Calculated properties

DFT (PBEsol) gives Li$_2$CdSiS$_3$Te in Cm an E$_f$ of -0.85 eV/atom.